Simulation summary

According to ωB97M-V//ωB97X-D3(BJ), gaseous Nb(NtBu)(NEt2) (name: (tert-butylimido)(diethylamido)niobium) (remark: a ground state's spin is unsure; spin-contaminated) has a proportion of Nb 5s character in the extra electron's orbital in the optimised anion structure of 62 %, a proportion of Nb 4d character in the extra electron's orbital in the optimised anion structure of 28 %, a proportion of the added electron's orbital lying outside the occupied shells of the free atoms at the optimized anion geometry of 5 % and an rms radius of the added electron's orbital at the anion equilibrium geometry of 2.3 Å.
At the ωB97M-V//ωB97X-D3(BJ) level, gaseous NbH (name: niobium monohydride) (remark: a ground state's spin is unsure) shows a proportion of Nb 5s character in the extra electron's orbital in the optimised anion structure of 75 %, a proportion of Nb 4d character in the extra electron's orbital in the optimised anion structure of 9 %, a proportion of H 1s character in the extra electron's orbital in the optimised anion structure of 5 %, a proportion of the added electron's orbital lying outside the occupied shells of the free atoms at the optimized anion geometry of 11 % and an rms radius of the added electron's orbital at the anion equilibrium geometry of 2.8 Å.
According to ωB97M-V//ωB97X-D3(BJ), gaseous NbOBr (name: bromooxoniobium) has a proportion of Nb 5s character in the extra electron's orbital in the optimised anion structure of 50 %, a proportion of Nb 4d character in the extra electron's orbital in the optimised anion structure of 28 %, a proportion of O 2p character in the extra electron's orbital in the optimised anion structure of 6 %, a proportion of the added electron's orbital lying outside the occupied shells of the free atoms at the optimized anion geometry of 14 % and an rms radius of the added electron's orbital at the anion equilibrium geometry of 2.0 Å.
According to ωB97M-V//ωB97X-D3(BJ), gaseous NbCl2 (name: niobium dichloride) (remark: a ground state's spin is unsure) has a proportion of Nb 5s character in the extra electron's orbital in the optimised anion structure of 59 %, a proportion of Nb 4d character in the extra electron's orbital in the optimised anion structure of 39 % and an rms radius of the added electron's orbital at the anion equilibrium geometry of 2.1 Å.
According to ωB97M-V//ωB97X-D3(BJ), gaseous Nb(OH)3 (name: trihydroxoniobium) has a proportion of Nb 5s character in the extra electron's orbital in the optimised anion structure of 49 %, a proportion of Nb 4d character in the extra electron's orbital in the optimised anion structure of 42 %, a proportion of the added electron's orbital lying outside the occupied shells of the free atoms at the optimized anion geometry of 5 % and an rms radius of the added electron's orbital at the anion equilibrium geometry of 2.4 Å.
According to ωB97M-V//ωB97X-D3(BJ), gaseous Nb(OMe)2 (name: dimethoxoniobium) has a proportion of Nb 5s character in the extra electron's orbital in the optimised anion structure of 72 %, a proportion of Nb 4d character in the extra electron's orbital in the optimised anion structure of 23 %, a proportion of the added electron's orbital lying outside the occupied shells of the free atoms at the optimized anion geometry of 5 % and an rms radius of the added electron's orbital at the anion equilibrium geometry of 2.7 Å.
At the ωB97M-V//ωB97X-D3(BJ) level, gaseous Nb(NH2)2 (name: diamidoniobium) shows a proportion of Nb 5s character in the extra electron's orbital in the optimised anion structure of 69 %, a proportion of Nb 4d character in the extra electron's orbital in the optimised anion structure of 20 %, a proportion of the added electron's orbital lying outside the occupied shells of the free atoms at the optimized anion geometry of 8 % and an rms radius of the added electron's orbital at the anion equilibrium geometry of 2.8 Å.
According to ωB97M-V//ωB97X-D3(BJ), gaseous NbS (name: niobium monosulfide) (remark: a ground state's spin is unsure; spin-contaminated) has a proportion of Nb 5s character in the extra electron's orbital in the optimised anion structure of 81 %, a proportion of the added electron's orbital lying outside the occupied shells of the free atoms at the optimized anion geometry of 13 % and an rms radius of the added electron's orbital at the anion equilibrium geometry of 2.5 Å.
At the ωB97M-V//ωB97X-D3(BJ) level, gaseous NbF (name: niobium monofluoride) (remark: a ground state's spin is unsure) shows a proportion of Nb 5s character in the extra electron's orbital in the optimised anion structure of 88 %, a proportion of the added electron's orbital lying outside the occupied shells of the free atoms at the optimized anion geometry of 8 % and an rms radius of the added electron's orbital at the anion equilibrium geometry of 2.7 Å.